Within r²SCAN, an O vacancy near the interface of nitrided SiO2 on the polar faces of 4H-SiC (1.5 Å into the amorphous SiO2 from interface 2, the C face, (000-1), of 4H-SiC against nitrided SiO2, at a site bonded to 2 Si) (remark: one site in one model; the same calculation in HSE06 missed its lab check) is found to have a U_eff = E(q+1) + E(q−1) − 2E(q) at q = +1 of -0.07 eV.

An O atom (bonded to 3 In; 3.08 Å from the defect) (the lower in coupling of 2 such) at an O vacancy holding one H (charge -1; as H on metal; the missing O was bonded to 3 In; nearest metals In at 2.1 Å, In at 2.4 Å, In at 2.5 Å, In at 3.2 Å and In at 3.6 Å) in In2O3 in the amorphous state was studied in LAK on r2SCAN geometries (remark: such values missed their lab check; a learned potential made the glass; it may ionize in a larger cell; metals trap two of the electrons, and in HSE06 such forms are almost never as stable as charge +1; includes a lasting rearrangement of the glass), where its nuclear quadrupole coupling constant C_Q of ¹⁷O equals 3.19 MHz.

Within a collision-limit estimate on PBE0-D3(BJ), the gas-phase reaction HfBr3 → HfBr2 + Br (remark: not checked against measurements) is found to have an upper bound on log10(k∞/s⁻¹) at 200 °C of -32.4, an upper bound on log10(k∞/s⁻¹) at 300 °C of -24.0 and an upper bound on log10(k∞/s⁻¹) at 400 °C of -18.0.

Within PBEsol + Boltzmann transport with a constant mean free path, CsHg (P-1) (r2SCAN structure, axes a < b < c) (remark: not checked against measurements) is found to have a three-axis average of the transverse orbital MR at a field-mean free path product of 100 T nm of 2.8 %, a three-axis average of the transverse orbital MR at a field-mean free path product of 1000 T nm of 61 %, a longitudinal orbital magnetoresistance Δρ/ρ at Bℓ = 100 T nm, averaged over three axes of 1.6 % and a longitudinal orbital magnetoresistance Δρ/ρ at Bℓ = 1000 T nm, averaged over three axes of 28 %.

Within HSE06 on r2SCAN geometries, an O atom (bonded to 2 In and 2 Zn; 3.34 Å from the defect) at an O vacancy (charge 0; the missing O was bonded to 2 In and 2 Zn; nearest metals In at 1.5 Å, Zn at 1.9 Å, In at 2.6 Å, Zn at 3.0 Å and Zn at 3.0 Å) in amorphous In-Zn oxide (In:Zn = 1:2) (remark: such values missed their lab check; a learned potential made the glass) is found to have a nuclear quadrupole coupling constant C_Q of ¹⁷O of 2.41 MHz.

Within r²SCAN, a random diamond-cubic Ge0.833Sn0.167 alloy is found to have an average net atomic charge of Ge from Bader analysis of -0.06 e and an average net atomic charge of Sn from Bader analysis of 0.28 e.

Within HSE06-D3(BJ)//r2SCAN+rVV10, the etch step (*CH2)SiF2(CH3) + HF(g) + NH3(g) → *CH3 + NH3(g) + SiF3(CH3)(g) (HF breaking the last Si-C back bond, with NH3 as the proton's relay) on α-cristobalite SiO2(101) with 4.9 single silanols per nm² (1.63 nm² cell) (remark: not checked against measurements) is found to have a ΔE_rxn with reactants and products at infinite separation of -1.02 eV, a ΔE (separated reactants → adsorbed products) of -2.05 eV and a desorption energy E_des of both gas-phase products of 1.03 eV.

Within r2SCAN+rVV10//rev-vdW-DF2, the decomposition of surface-bound CH3OH to surface-bound CH3 and OH on silicon-terminated C54-TiSi2(111) (remark: not checked against measurements) is found to have a reaction energy relative to isolated adsorbed species, without coadsorbate interactions of -1.37 eV.

adsorbed CH3C(C)C on Ru(10-15) was studied in rev-vdW-DF2 (remark: this method missed its lab check), where its formation energy w.r.t. CH4(g) + H2(g) equals 3.38 eV.

Within RPBE on r2SCAN+rVV10 geometries, an MFM capacitor at V = 0 (film: Pca21 Hf0.5Zr0.5O2 (001), both electrodes: Mo (110)) (8 cation planes thick, ordered alloy, bcc Mo strained to fit the film, abrupt single-domain model, polarization counted from cubic fluorite, with Ti in place of all the outermost cations at its top interface, polarized toward the top interface) (remark: the same calculation in HSE06 missed its lab check) is found to have a φBn at the interface where P points from the electrode into the film of 1.57 eV, an electron barrier height for polarization directed toward the interface of 1.79 eV, a Schottky barrier for holes ΦBp (P away from the contact) of 2.60 eV and a Schottky barrier for holes ΦBp (P toward the contact) of 2.38 eV.

Within r2SCAN ΔSCF, a Zn atom (neighbours O at 1.90, 1.91 and 1.98 Å; H at 1.70 Å; nearest metal Ga at 2.94 Å; 1.7 Å from the defect) at an O vacancy holding one H (charge -1; as H on metal; the missing O was bonded to 1 In, 1 Ga and 1 Zn; nearest metals Zn at 2.0 Å, In at 2.1 Å, Ga at 2.2 Å, Ga at 2.6 Å and Ga at 2.9 Å) in amorphous InGaZnO4 (remark: not checked against measurements; a learned potential made the glass; it may ionize in a larger cell; metals trap two of the electrons, and in HSE06 such forms are almost never as stable as charge +1; without the cell's charged background, about 0.2 eV higher per unit of positive charge) is found to have a Zn 2p XPS binding energy shift vs. the mean over Zn atoms in the defect-free film of -0.12 eV.

Within r2SCAN + transition-state theory with a kT/h prefactor, an O vacancy near the interface of amorphous HfO2 on amorphous Al2O3 (0.9 Å into the amorphous Al2O3 from interface 1, total charge +2, reaction: H in the O vacancy + H on a nearby anion → the vacancy + H2) (remark: one path at one site in one model; not checked against measurements) is found to have a log10(k_rev/s⁻¹) with zero-point energy correction at 125 °C of -14.5 and a log10(k_rev/s⁻¹) with zero-point energy correction at 400 °C of -3.0.

Sb on N's site in wurtzite GaN (P63mc) (charge +1, spin 1/2, about C1 symmetry, nucleus: Ga with 3 N at 1.89 to 1.91 Å and 1 Sb at 2.48 Å, 2.48 Å from the atom with the most spin) was studied in DD-PBE0 on HSE06 geometries, where its ⁶⁹Ga nuclear quadrupole coupling eQV_zz/h equals 52.7 MHz and its spin-up minus spin-down electron count in the atom's Voronoi cell equals 0.109 electrons.

Within optB88-vdW//rev-vdW-DF2, the reaction MoCl4(g) + 2 chd(g) → Mo(s) + 2 C6H6(g) + 4 HCl(g) (chd: 1,3-cyclohexadiene) (remark: this method missed its lab check, putting depositions too far uphill) is found to have a ΔEel for the reaction of 0.35 eV, a free energy of reaction, ΔGr, at 200 °C and a partial pressure of 1 bar for each gas of -1.69 eV, a free energy of reaction, ΔGr, at 300 °C and a partial pressure of 1 bar for each gas of -2.04 eV and a free energy of reaction, ΔGr, at 400 °C and a partial pressure of 1 bar for each gas of -2.39 eV.

Within r2SCAN+rVV10, a surface O atom (bonded to H and Al, and to Si of the adsorbate; donating an H bond to Cl; 0.4 Å below the adsorbate-free surface's top heavy atom) beside reacted Si(nPr)Cl3 (split into C3H7Cl2Si (on O) and Cl (with no bond to the surface)) on amorphous Al2O3 surface at a coverage of 7.2 OH per nm² (θ = 0.90 nm⁻²) (remark: one small patch, and a learned potential made the glass; the surface is metastable, as it has a lower form; other products may be lower) is found to have a r(O-H) of 1.06 Å, a r(O-Al) of 1.98 Å, an oxygen–silicon bond distance to the adsorbate of 1.66 Å and a H···Cl distance as donor D in D–H···Cl of 1.80 Å.

half-Heusler NiZnSb (after r2SCAN structural relaxation) was studied in HSE06 + Boltzmann transport with a constant mean free path (remark: the same calculation in r2SCAN missed its lab check), where its apparent carrier concentration from the magnitude of the mean Hall coefficient at 295 K equals 3.32 ×10²² cm⁻³ and its Hall mobility per nanometre of carrier mean free path (T = 295 K) equals 1.90 cm²/Vs.

A Zn atom (bonded to 4 O; 2.62 Å from the defect) at interstitial H (charge -1; as a hydroxyl; nearest metals Ga at 2.4 Å, Zn at 2.6 Å, In at 2.8 Å, In at 2.9 Å and Ga at 3.2 Å) in amorphous indium gallium zinc oxide with an atomic ratio of In:Ga:Zn = 1:4:1 was studied in HSE06 on r2SCAN geometries (remark: such values missed their lab check; a learned potential made the glass; metals trap two of the electrons, and in HSE06 such forms are almost never as stable as charge +1), where its ⁶⁷Zn quadrupolar coupling constant C_Q equals 25.5 MHz.

Within GGA-PBEsol, Ruddlesden-Popper Sr4Ti3O10 with 2 Al for Ti and 1 O vacancy in 2 formula units (lowest arrangement found, stress-free, space group Amm2, the ideal Ruddlesden-Popper cell's axes a ≤ b, single domain at 0 K and fixed strain) (remark: the same calculation in r2SCAN+rVV10 missed its lab check) is found to have an average static permittivity ⟨εs⟩ of 44.7, an εa(0) of 54.1, an εb(0) of 54.1 and a c-axis static κ of 25.9.

Within RPBE//PBE0-D3(BJ), the gas-phase reaction AlH2F → AlH + HF (remark: the same calculation in ωB97M-V missed its lab check) is found to have an enthalpy change for the reaction at 298 K of 279.8 kJ/mol.

An oxygen atom occupying a nitrogen lattice site neighboring the nitrogen vacancy in β-silicon nitride (charge +1, spin 1/2, on the N site with 3 Si at a mean 1.73 Å and the N site with 3 Si at a mean 1.74 Å, about Cs symmetry, nucleus: N with 3 Si at 1.71 to 1.73 Å, 2.79 Å from the atom with the most spin) was studied in HSE (remark: this charge is never the stable one), where its ¹⁴N principal hyperfine coupling constant (smallest in magnitude) equals 20.7 MHz, its ¹⁴N HFC principal value Aii (second largest in magnitude) equals 21.1 MHz, its principal ¹⁴N hyperfine coupling constant of largest magnitude equals 41.2 MHz and its core spin-polarisation contribution to the ¹⁴N Fermi contact term equals -6.42 MHz.

A fluorine atom occupying an oxygen lattice site neighboring the oxygen vacancy in monoclinic hafnia (on O bonded to 3 Hf at 2.08 Å on average and O bonded to 3 Hf at 2.08 Å on average, magnetization 1 μB per cell at charge +2 and 0 μB per cell at charge +1, not the lowest-energy form at charge +1) was studied in HSE06 + one-dimensional multiphonon theory (remark: the pair isn't bound at some charges; other routes probably dominate; such values missed their lab check badly, and real capture can be far faster), where its direct multiphonon electron capture cross-section at room temperature, charge state +2 equals 5.8e-17 cm², its direct multiphonon electron capture cross-section at 150 K, charge state +2 equals 4.3e-17 cm², its direct multiphonon electron capture cross-section at 450 K, charge state +2 equals 8.6e-17 cm², its direct multiphonon rate coefficient for electron capture at room temperature into the defect with initial charge q = +2 equals 5.4e-10 cm³/s and its apparent activation energy for thermally activated electron capture, from σn(T) near 300 K, capture at charge +2 equals 0.02 eV.

the gas-phase dissociation W(OH)3 → W(OH)2 + OH was studied in r2SCAN-D4//ωB97X-D3(BJ) (remark: not checked against measurements; a ground state's spin is unsure), where its 0 K bond dissociation energy equals 4.63 eV.

The reaction HfCl4 → HfCl3* + Cl* at a full inhibitor layer of acetylacetone (enol) (bound by Hacac → C5H7O2* + ½ H2; 2.7 per nm²), less one molecule per cell, on bare (111) face of copper (1.48 nm² periodic slab model) was studied in rev-vdW-DF2//r2SCAN+rVV10 (remark: not checked against measurements), where its apparent barrier (transition state vs. separated reactants) equals -0.83 eV, its TS energy on the inhibited surface relative to that on the uninhibited surface, each at its best site equals -0.19 eV and its ΔE, separated reactants → adsorbed products equals -0.92 eV.

Within LAK on r2SCAN geometries, an O atom (neighbours Ga at 1.90 Å (which has 3 O), Ga at 1.91 Å (5 O), Ga at 1.97 Å (5 O); 3.41 Å from the defect) at an O vacancy (charge +1; the missing O was bonded to 3 Ga; nearest metals Ga at 1.9 Å, Ga at 2.1 Å, Ga at 2.4 Å, Ga at 2.4 Å and Ga at 3.2 Å) in amorphous Ga-Zn oxide (Ga:Zn = 5:1) (remark: a learned potential made the glass; this form is never the stable one in HSE06) is found to have a s-channel spin population in the atom's projector augmented-wave sphere of 0.007 electrons and a spin-up minus spin-down p occupancy of the atom's PAW sphere of 0.060 electrons.